Task: estimate the PET-OMAD-S (machine-learned potential) result for ScRh3B2 (space group P6/mmm).
Answer: formation energy from the elements -0.7 eV/atom

Task: estimate the PET-MAD-S 1.6+D3(BJ) (machine-learned potential) result for InGaTe3 (space group Cmc2_1) (under uniaxial strain of +1.5% in the [100] direction) (remark: without LO-TO splitting).
Answer: highest optical phonon frequency at Γ 228 cm-1

Task: estimate the GGA-PBEsol result for VCr2SiC4 (space group P3m1).
Answer: density of states N(E) averaged over approximately EF ± 0.2 eV 0.371 states/eV per atom, shear modulus (VRH average) 67.50 GPa, Young's modulus (Voigt–Reuss–Hill average) 184.0 GPa, stiffness matrix element C11 362.6 GPa, stiffness matrix element C12 236.5 GPa and stiffness matrix element C13 150.8 GPa

Q: What does HSE06 hybrid DFT give for ZnInGaTe2S2 (space group P1)?
A: The volume is 28 Å³/atom.

Task: estimate the r²SCAN+D3(BJ)-ATM result for MgCdGe2P3As (space group P1) (under uniaxial strain of +4.5% in the [010] direction).
Answer: ε∞ (isotropic average) 10.20 and n∞ (orientational average) 3.193

Q: What does GGA-PBEsol give for TaWRu4Ag2 (space group C2/m)?
A: The elastic Debye temperature θD is 414.6 K.

Task: estimate the PET-MAD-S 1.6 (machine-learned potential) result for AlSiO3 (space group P-31m).
Answer: volume 11 Å³/atom

Q: What does GGA-PBEsol give for Rb2PbCd2Se4 (space group C2/m) (+3% uniaxial strain along [010])?
A: The E_strained − E_unstrained is 3.470 meV atom⁻¹ and the uniaxial stress σ (positive in tension) is 1.214 GPa.

Q: What does r2SCAN meta-GGA give for Hf2PdAg3 (space group P4mm)?
A: The out-of-plane (c-axis) ρλ product is 69.60 10⁻¹⁶ Ω m².

Q: What does HSE06 hybrid DFT give for ScHfAu4 (space group P4/mmm)?
A: The volume is 18 Å³/atom.

Q: What does HISS give for Cu2In (space group Cmcm) (at 4 GPa)?
A: The volume is 14 Å³/atom.

Q: What does HSE06+BSE give for YGaAl2N4 (space group Pmm2) (cell parameters taken from ScGaAl2N4)?
A: The EB of the lowest-lying direct exciton is 0.368 eV and the refractive index at 589 nm including excitonic effects is 2.426.

Q: What does SevenNet-l3i5+D3(BJ) (machine-learned potential) give for Hg2Zn3Se4Te (space group R3m) (-0.5% (0001) biaxial strain)?
A: The E_strained − E_unstrained is 0.356 meV atom⁻¹ and the direction-averaged in-plane stress σip (positive for tension) is -0.437 GPa.

Task: estimate the SevenNet-l3i5 (machine-learned potential) result for CdSn4Se5 (space group I4/m).
Answer: incompressibility 49 GPa

Task: estimate the HSE06 hybrid DFT result for ZrPt2S2Se4 (space group C2/m) (cell parameters taken from ZrSn2S2Se4).
Answer: calculated direct gap Eg,dir 1.589 eV

Task: estimate the GGA-PBEsol result for Ti2Zr4N3 (space group Cm) (remark: without LO-TO splitting).
Answer: highest optical phonon frequency at Γ 552 cm-1